Calculated properties

Q: What does ωB97M-V/SMD//B3LYP-D4 give for Si–O bond cleavage in Si(OH)2F-OSiH3 (a cluster model of SiO2) by H3PO4 in aqueous solution (with 3 extra explicit water molecules and 1 M etchant, via an associative route other than the lowest route identified) (remark: this method missed its lab check)?
A: The Gibbs energy of activation at 25 °C taken as the largest increase from the reactants or any preceding minimum is 72.9 kJ/mol.